{"compound": "α-quartz SiO2", "space_group": "P3221", "system": "pair made of S at the O position and Li in an interstitial position, net spin 0 μB at charge +1 and 1 μB at charge 0", "method": "r2SCAN", "remark": "a lower electronic state was found; one charge is never the lowest (negative U); the pair isn't bound at some charges; one vibration describes it poorly; such values missed their lab check", "S (q = +1, from the q = 0 geometry)": 88, "effective phonon frequency ħΩ for charge state +1 in the +1/0 configuration coordinate diagram [meV]": 49, "effective phonon frequency ħΩ for charge state 0 in the +1/0 configuration coordinate diagram [meV]": 36, "emission linewidth at 0 K for hole capture by the 0 charge state [eV]": 0.55}
{"compound": "monoclinic ZrO2", "space_group": "P21/c", "system": "Be on Zr's site, net spin 0 μB at charge 0 and 1 μB at charge -1, in a metastable form at charge -1", "method": "HSE06", "remark": "it has rearranged away from the named sites; the same atoms are lower as another defect; one charge is never the lowest (negative U); one vibration describes it poorly; from an extrapolated curve; such values missed their lab check", "S (q = 0, from the q = -1 geometry)": 29, "S (q = -1, from the q = 0 geometry)": 92}
{"compound": "alpha-Al2O3", "system": "Ni in an interstitial position, net spin 1 μB at charge +1 and 0 μB at charge 0", "method": "DD-r2SCAN", "remark": "one vibration describes it poorly; such values missed their lab check", "S (q = +1, from the q = 0 geometry)": 75, "effective phonon frequency ħΩ for charge state +1 in the +1/0 configuration coordinate diagram [meV]": 30, "S (q = 0, from the q = +1 geometry)": 58, "effective phonon frequency ħΩ for charge state 0 in the +1/0 configuration coordinate diagram [meV]": 30, "emission linewidth at 0 K for hole capture by the 0 charge state [eV]": 0.58}
{"compound": "beta-Si3N4", "space_group": "P63/m", "system": "Ge on Si's site next to Hf on Si's site, net spin 1 μB at charge -1 and 0 μB at charge -2, in a metastable form at charge -1", "method": "HISS", "remark": "it has rearranged away from the named sites; one charge is never the lowest (negative U); one vibration describes it poorly; such values missed their lab check", "S (q = -1, from the q = -2 geometry)": 66, "effective phonon frequency ħΩ for charge state -1 in the -1/-2 configuration coordinate diagram [meV]": 23, "S (q = -2, from the q = -1 geometry)": 71, "effective phonon frequency ħΩ for charge state -2 in the -1/-2 configuration coordinate diagram [meV]": 18, "spectral width of the emission at T = 0 K (e⁻ capture, initial q = -1) [eV]": 0.41, "emission linewidth at 0 K for hole capture by the -2 charge state [eV]": 0.40}
{"compound": "bixbyite In2O3", "system": "As at the O position, net spin 0 μB at charge +3 and 1 μB at charge +2, in a metastable form at charge +3", "method": "HISS", "remark": "it has rearranged away from the named sites; a lower electronic state was found; one charge is never the lowest (negative U); one vibration describes it poorly; from an extrapolated curve; such values missed their lab check", "S (q = +2, from the q = +3 geometry)": 54}
{"compound": "alpha-quartz GeO2", "space_group": "P3121", "system": "vacancy of O, net spin 0 μB at charge +2 and 1 μB at charge +1", "method": "r2SCAN", "remark": "one charge is never the lowest (negative U); one vibration describes it poorly; from an extrapolated curve; such values missed their lab check", "S (q = +1, from the q = +2 geometry)": 150}
{"compound": "InGaZnO4", "space_group": "P2/m", "system": "pair made of Sn at the In position and an O interstitial, with its cations ordered, on the In site with 6 O neighbours at a mean 2.19 Å, net spin 1 μB at charge 0 and 0 μB at charge -1", "method": "HSE06", "remark": "one charge is never the lowest (negative U); it has rearranged away from the named sites; the pair isn't bound at some charges; one vibration describes it poorly; such values missed their lab check", "S (q = 0, from the q = -1 geometry)": 48, "effective phonon frequency ħΩ for charge state 0 in the 0/-1 configuration coordinate diagram [meV]": 20, "S (q = -1, from the q = 0 geometry)": 54, "effective phonon frequency ħΩ for charge state -1 in the 0/-1 configuration coordinate diagram [meV]": 34}
{"compound": "wurtzite ZnO", "space_group": "P63mc", "system": "P at the O position, net spin 0 μB at charge +3 and 1 μB at charge +2, in a metastable form at charge +3", "method": "DD-r2SCAN", "remark": "the same atoms are lower as another defect; a lower electronic state was found; it has rearranged away from the named sites; one charge is never the lowest (negative U); one vibration describes it poorly; from an extrapolated curve; such values missed their lab check", "S (q = +2, from the q = +3 geometry)": 60}
{"compound": "wurtzite GaN", "system": "pair made of F at the N position and S at the N position, net spin 0 μB at charge +3 and 1 μB at charge +2, in a metastable form at charge +3", "method": "r2SCAN", "remark": "one charge is never the lowest (negative U); the pair isn't bound at some charges; one vibration describes it poorly; from an extrapolated curve; such values missed their lab check", "S (q = +2, from the q = +3 geometry)": 43}
{"compound": "wurtzite AlN", "space_group": "P63mc", "system": "Os at the Al position, net spin 2 μB at charge -1 and 3 μB at charge -2", "method": "HSE06", "remark": "a lower electronic state was found; one vibration describes it poorly; such values missed their lab check", "S (q = -1, from the q = -2 geometry)": 65, "effective phonon frequency ħΩ for charge state -1 in the -1/-2 configuration coordinate diagram [meV]": 13, "S (q = -2, from the q = -1 geometry)": 76, "effective phonon frequency ħΩ for charge state -2 in the -1/-2 configuration coordinate diagram [meV]": 15}
{"compound": "cubic CdTe", "system": "Sb at the Cd position, net spin 0 μB at charge +1 and 1 μB at charge 0", "method": "HSE06", "remark": "one vibration describes it poorly; from an extrapolated curve; such values missed their lab check", "S (q = 0, from the q = +1 geometry)": 110}
{"compound": "zinc-blende GaAs", "system": "pair made of Zn at the Ga position and a Ga vacancy, net spin 2 μB at charge 0 and 1 μB at charge -1", "method": "HSE06", "remark": "the same atoms are lower as another defect; it has rearranged away from the named sites; one vibration describes it poorly; such values missed their lab check", "S (q = 0, from the q = -1 geometry)": 37, "effective phonon frequency ħΩ for charge state 0 in the 0/-1 configuration coordinate diagram [meV]": 12, "S (q = -1, from the q = 0 geometry)": 40, "effective phonon frequency ħΩ for charge state -1 in the 0/-1 configuration coordinate diagram [meV]": 14, "spectral width of the emission at T = 0 K (e⁻ capture, initial q = 0) [eV]": 0.07}
{"compound": "diamond-cubic Ge", "space_group": "Fd-3m", "system": "C on Ge's site next to P on Ge's site, net spin 0 μB at charge +1 and 1 μB at charge 0", "method": "DD-r2SCAN", "remark": "a lower electronic state was found; the pair isn't bound at some charges; one vibration describes it poorly; such values missed their lab check", "S (q = +1, from the q = 0 geometry)": 20, "effective phonon frequency ħΩ for charge state +1 in the +1/0 configuration coordinate diagram [meV]": 33, "effective phonon frequency ħΩ for charge state 0 in the +1/0 configuration coordinate diagram [meV]": 15}
{"compound": "HfSiO4", "space_group": "I41/amd", "system": "N on O's site, net spin 1 μB at charge +4 and 2 μB at charge +3", "method": "r2SCAN", "remark": "it has rearranged away from the named sites; the same atoms are lower as another defect; one charge is never the lowest (negative U); the spin is unsure; one vibration describes it poorly; from an extrapolated curve; such values missed their lab check", "S (q = +4, from the q = +3 geometry)": 57}
{"compound": "cubic Y2O3", "system": "Ni at the Y position, on the Y site with 6 O neighbours at a mean 2.28 Å, net spin 2 μB at charge -1 and 1 μB at charge -2, in a metastable form at charge -1", "method": "HSE06", "remark": "one vibration describes it poorly; such values missed their lab check", "S (q = -1, from the q = -2 geometry)": 76, "effective phonon frequency ħΩ for charge state -1 in the -1/-2 configuration coordinate diagram [meV]": 18, "S (q = -2, from the q = -1 geometry)": 69, "effective phonon frequency ħΩ for charge state -2 in the -1/-2 configuration coordinate diagram [meV]": 21}